Calculated properties

formula	space group	case	functional	remark	result
bare Mo(110) surface	-	C atom (in CH3; bonded to 3 H, and to 3 Mo of the surface) of reacted AlMe2(OiPr) (split into C4H10AlO (on Mo) and CH3 (on Mo)), surface coverage 0.89 nm⁻²	r2SCAN ΔSCF on r2SCAN+rVV10 geometries	not checked against measurements; other products may be lower	ΔE_B(C 1s) relative to C bonded to 3 H and Al in AlMe2(OiPr)(g), after adding the adsorbate-free surface's work function Φ -0.64 eV; initial-state part of the C 1s shift (relative to C bonded to 3 H and Al in gaseous AlMe2(OiPr), after adding the adsorbate-free surface's work function) 2.56 eV; final-state (screening) part of the C 1s shift (relative to C bonded to 3 H and Al in gaseous AlMe2(OiPr), after adding the adsorbate-free surface's work function) -3.20 eV
α-cristobalite SiO2(101) with 4.9 Q³ silanols/nm²	-	C atom (bonded to 3 H and Al; one of 2 alike) of intact adsorbed AlHMe2, surface coverage 0.61 nm⁻²	PBEsol ΔSCF on r2SCAN+rVV10 geometries	not checked against measurements	core-level C 1s binding-energy shift (relative to C bonded to 3 H and Al in gaseous AlHMe2) -1.04 eV
Ir(111), with a quarter layer of O in fcc hollows (2×2)	-	C atom (bonded to 2 H, O and C) of intact adsorbed EtOH, coverage 0.98 per nm²	PBEsol ΔSCF on r2SCAN+rVV10 geometries	not checked against measurements	core-level C 1s binding-energy shift (relative to C bonded to 2 H, O and C in gaseous EtOH, after adding the adsorbate-free surface's work function) -0.63 eV
clean RuAl(110) surface	-	C atom (in C8H10O2Ru; bonded to 3 H and C; one of 2 alike) of reacted tricarbonyl(2,3-dimethylbutadiene)ruthenium (split into C8H10O2Ru (on Al and Ru) and CO (on Ru)), surface coverage 1.00 nm⁻²	PBEsol ΔSCF on r2SCAN+rVV10 geometries	not checked against measurements; other products may be lower; a charge-transfer final state, so the main line may lie higher	core-level C 1s binding-energy shift (relative to C bonded to 3 H and C in gaseous Ru(dmbd)(CO)3, after adding the adsorbate-free surface's work function) -1.46 eV
clean surface of InGaZnO4 in the amorphous phase	-	C atom (in C4H10Ga; bonded to 2 H, C and Ga; C-C 1.53 Å, C-Ga 1.99 Å) of reacted GaEt3 (split into C4H10Ga (on O) and C2H5 (on Ga)), surface coverage 0.86 nm⁻²	r2SCAN ΔSCF on r2SCAN+rVV10 geometries	not checked against measurements; one small patch, and a learned potential made the glass; other products may be lower	core-level C 1s binding-energy shift (relative to C bonded to 2 H, C and Ga in gaseous GaEt3) -0.17 eV; initial-state part of the C 1s shift (relative to C bonded to 2 H, C and Ga in gaseous GaEt3) 1.13 eV; final-state (screening) part of the C 1s shift (relative to C bonded to 2 H, C and Ga in gaseous GaEt3) -1.30 eV
amorphous HfO2 with a surface OH density of 6.7 nm⁻²	-	C atom (bonded to O and 2 C, and to O of the surface) of intact adsorbed acetone, surface coverage 0.84 nm⁻²	PBEsol ΔSCF on r2SCAN+rVV10 geometries	not checked against measurements; one small patch, and a learned potential made the glass; a bond of the surface opens	core-level C 1s binding-energy shift (relative to C bonded to O and 2 C in gaseous acetone) -1.18 eV
amorphous Si2N2O with 1.7 NH2, 3.4 OH and 3.4 NH per nm²	-	C atom (in C5HF6O2, which has no bond to the surface; bonded to 3 F and C; one of 2 alike) of reacted hexafluoroacetylacetone (enol) (split into C5HF6O2 (with no bond to the surface) and H (on N)), surface coverage 0.85 nm⁻²	PBEsol ΔSCF on r2SCAN+rVV10 geometries	not checked against measurements; one small patch, and a learned potential made the glass; the surface is metastable, as it has a lower form; other products may be lower	shift in C 1s binding energy from that of C bonded to 3 F and C in hexafluoroacetylacetone vapor (1.34, 1.34, 1.34 and 1.52 Å from its non-hydrogen neighbors) -2.57 eV
bare Rh(111) surface	-	C atom (bonded to 3 H and O) of intact adsorbed MeOH, surface coverage 1.01 nm⁻²	PBEsol ΔSCF on r2SCAN+rVV10 geometries	not checked against measurements	core-level C 1s binding-energy shift (relative to C bonded to 3 H and O in gaseous MeOH, after adding the adsorbate-free surface's work function) -1.26 eV
bare (010) surface of NiSi (space group Pnma, b < a and b < c)	-	C atom (bonded to 3 H and Pt; C-Pt 2.11 Å) of intact adsorbed Pt(MeCp)Me3, surface coverage 0.89 nm⁻²	RPBE ΔSCF on r2SCAN+rVV10 geometries	not checked against measurements; the thin slab distorts; the surface is metastable, as it has a lower form; partly dissociated, with a bond stretched by over 18%; at best metastable, as a reacted form is lower; a charge-transfer final state, so the main line may lie higher	C 1s core-level shift (CLS) referenced to C bonded to 3 H and Pt in a free MeCpPtMe3 molecule, with the adsorbate-free substrate's work function added -1.52 eV
bare W(110) surface	-	C atom (in C2H4O; bonded to 3 H and C, and to W of the surface) of reacted acetic acid (split into C2H4O (on W) and O (on W)), surface coverage 0.88 nm⁻²	RPBE ΔSCF on r2SCAN+rVV10 geometries	not checked against measurements; other products may be lower	C 1s binding energy shift with respect to C bound to 3 H and another C in gaseous AcOH (adsorbate-free surface's work function added) -1.94 eV
clean NiAl(110) surface	-	C atom (bonded to 3 H and N; C-N 1.47 Å; one of 6 alike) of intact adsorbed Ti(NMe2)4, surface coverage 1.08 nm⁻²	RPBE ΔSCF on r2SCAN+rVV10 geometries	not checked against measurements	Fermi-referenced C 1s BE plus the adsorbate-free surface's work function, minus the 1s BE of carbon bonded to 3 H and N in gas-phase TDMAT -0.79 eV
hydroxylated wz-ZnO(0001) (5.6 μ-OH nm⁻²)	-	C atom (in C2H5S; bonded to 3 H and C) of reacted EtSH (split into C2H5S (on Zn) and H (on O)), surface coverage 0.92 nm⁻²	PBEsol ΔSCF on r2SCAN+rVV10 geometries	not checked against measurements; the slab has an unscreened polarization field; other products may be lower	C 1s ΔBE vs. C bonded to 3 H and C in EtSH gas -2.42 eV
CoSi2(111) (bare, Si-Co-Si termination)	-	C atom (in CH3; bonded to 3 H, and to Si of the surface; one of 2 alike) of reacted AlMe3 (split into CH3Al (on Co and Si) and 2 × CH3 (on Si)), surface coverage 0.91 nm⁻²	PBEsol ΔSCF on r2SCAN+rVV10 geometries	not checked against measurements; other products may be lower	C 1s core-level shift with respect to C bound to 3 H and Al in gaseous TMA, after addition of the adsorbate-free surface work function -0.89 eV
diamond cubic Si	Fd-3m	C on Si's site next to Zn on Si's site, charge -2, atom: C with 3 Si at 1.93 Å and 1 Zn at 2.17 Å, part of the defect	HSE06 ΔSCF on r2SCAN geometries	such values missed their lab check; one k-point can split like atoms by about 0.3 eV	C 1s core-level shift with respect to C_Si in the 0 charge state -1.55 eV
bare C54-TiSi2(001)	-	C atom (bonded to 2 H, C and S) of intact adsorbed BuSH, coverage 0.64 per nm²	PBEsol ΔSCF on r2SCAN+rVV10 geometries	not checked against measurements; the thin slab distorts; the surface is metastable, as it has a lower form	core-level C 1s binding-energy shift (relative to C bonded to 2 H, C and S in gaseous BuSH, after adding the adsorbate-free surface's work function) -1.80 eV
bare Pt(111) surface	-	C atom (in C5MoO5; bonded to O and Mo, and to Pt of the surface; one of 3 alike) of the adsorbed product of the step Mo(CO)6 → Mo(CO)5* + CO*, surface coverage 0.94 nm⁻²	PBEsol ΔSCF on r2SCAN+rVV10 geometries	not checked against measurements; the program warned about the relaxation's electronic state; the product may have lower forms	chemical shift ΔE_b of the C 1s photoelectron line after adding the work function of the surface without adsorbates, taking C attached to O and Mo in gas-phase Mo hexacarbonyl as zero -2.04 eV
bare Ru(0001) surface	-	C atom (in C3H9Si; bonded to 3 H and Si, and to Ru of the surface; one of 2 alike) of reacted SiHMe3 (split into C3H9Si (on Ru) and H (on Ru)), surface coverage 0.99 nm⁻²	RPBE ΔSCF on r2SCAN+rVV10 geometries	not checked against measurements; other products may be lower	core-level C 1s binding-energy shift (relative to C bonded to 3 H and Si in gaseous SiHMe3, after adding the adsorbate-free surface's work function) -1.39 eV
a-Al2O3 (7.2 F/nm²)	-	C atom (bonded to 3 H and O) of intact adsorbed MeOH, surface coverage 0.90 nm⁻²	PBEsol ΔSCF on r2SCAN+rVV10 geometries	not checked against measurements; one small patch, and a learned potential made the glass; the surface is metastable, as it has a lower form	shift in carbon 1s binding energy from that of C bonded to 3 H and O in methanol vapor 1.06 eV
bare cubic TaN(100), distorted	-	C atom (bonded to 2 H, O and C) of intact adsorbed EtOH, coverage 0.65 per nm²	PBEsol ΔSCF on r2SCAN+rVV10 geometries	not checked against measurements; the thin slab distorts; the surface is metastable, as it has a lower form; the slab is probably too thin, so it may be 0.4 eV off; the hole is probably overscreened in this small cell	core-level C 1s binding-energy shift (relative to C bonded to 2 H, O and C in gaseous EtOH, after adding the adsorbate-free surface's work function) -1.21 eV